First-principles data

Q: What does DFT-r2SCAN give for a self-trapped hole (STH) in SrZn₂As₂ in P-3m1, trigonal (remark: no self-trapped carrier was found)?
A: The stabilisation energy of the self-trapped state is 0.00 eV.

Task: estimate the r2SCAN+rVV10 result for a self-trapped electron polaron in C₁₄H₁₄Cl₂N₄Zn in P2₁, monoclinic.
Answer: stabilisation energy of the self-trapped state 0.22 eV, energy level below the conduction band minimum 0.60 eV and energy cost of the lattice distortion 0.38 eV

Task: estimate the DFT-r2SCAN result for a self-trapped hole in Ga2Al2As2O9 in Pbam.
Answer: stabilisation energy of the self-trapped state 0.68 eV, height of the level above the top of the valence band 1.82 eV, energy cost of the lattice distortion 1.14 eV and hopping activation energy Ea 0.24 eV

Q: What does DFT-r2SCAN give for a self-trapped electron polaron in InGaN₂ in I-42d, tetragonal (remark: no self-trapped carrier was found)?
A: The stabilisation energy of the self-trapped state is 0.00 eV.

Task: estimate the r2SCAN+rVV10 result for a self-trapped electron polaron in C₂₈H₁₆Cu₂FeN₁₂ in P-1, triclinic.
Answer: stabilisation energy of the self-trapped state 0.13 eV, energy level below the conduction band minimum 0.35 eV and energy cost of the lattice distortion 0.22 eV

Task: estimate the r2SCAN+rVV10 result for a self-trapped hole (STH) in Na₂SiO₂(OH)₂·4H₂O in P-1, triclinic.
Answer: stabilisation energy of the self-trapped state 1.41 eV, height of the level above the top of the valence band 4.00 eV and energy cost of the lattice distortion 2.55 eV

Q: What does DFT-r2SCAN give for a self-trapped hole (STH) in WO₃ in P-42₁m, tetragonal (remark: The perfect crystal gains by a distortion that a defect or a carrier set off in another calculation, so it is probably unstable at 0 K, and these numbers are for the undistorted form)?
A: The stabilisation energy of the self-trapped state is 0.19 eV, the height of the level above the top of the valence band is 0.61 eV and the energy cost of the lattice distortion is 0.42 eV.

Q: What does DFT-r2SCAN give for a self-trapped electron polaron in ZnGa₂O₄ in Imma, orthorhombic (remark: no self-trapped carrier was found)?
A: The stabilisation energy of the self-trapped state is 0.00 eV.

Q: What does DFT-r2SCAN give for a self-trapped electron polaron in beta-Ca₂SiO₄?
A: The stabilisation energy of the self-trapped state is 0.65 eV, the energy level below the conduction band minimum is 2.89 eV, the energy cost of the lattice distortion is 2.24 eV and the hopping activation energy Ea is 0.65 eV.

Q: What does DFT-r2SCAN give for a self-trapped hole (STH) in α-Tb₂S₃ (remark: no self-trapped carrier was found)?
A: The stabilisation energy of the self-trapped state is 0.00 eV.

Q: What does DFT-r2SCAN give for a self-trapped hole (STH) in Cd₂SiAs₄ in Pnma, orthorhombic (remark: no self-trapped carrier was found)?
A: The stabilisation energy of the self-trapped state is 0.00 eV.

Q: What does DFT-r2SCAN give for a self-trapped hole in SrS3 in P-421m?
A: The stabilisation energy of the self-trapped state is 0.19 eV, the height of the level above the top of the valence band is 0.65 eV and the energy cost of the lattice distortion is 0.46 eV.

Task: estimate the DFT-r2SCAN result for a self-trapped hole (STH) in Ba₆SrZr(BO₃)₆ in R-3, rhombohedral.
Answer: stabilisation energy of the self-trapped state 0.92 eV, height of the level above the top of the valence band 2.25 eV and energy cost of the lattice distortion 1.33 eV

Task: estimate the r2SCAN+rVV10 result for a self-trapped hole (STH) in WMoTe₂Se₂ in P-6m2, hexagonal (remark: no self-trapped carrier was found).
Answer: stabilisation energy of the self-trapped state 0.00 eV

Q: What does DFT-r2SCAN give for a self-trapped hole in Zn2Te3O8 in C2/c?
A: The stabilisation energy of the self-trapped state is 0.67 eV, the height of the level above the top of the valence band is 1.82 eV, the energy cost of the lattice distortion is 1.15 eV and the hopping activation energy Ea is 0.67 eV.

Task: estimate the r2SCAN+rVV10 result for a self-trapped hole (STH) in NaDySe₂ in R-3m, rhombohedral (remark: no self-trapped carrier was found).
Answer: stabilisation energy of the self-trapped state 0.00 eV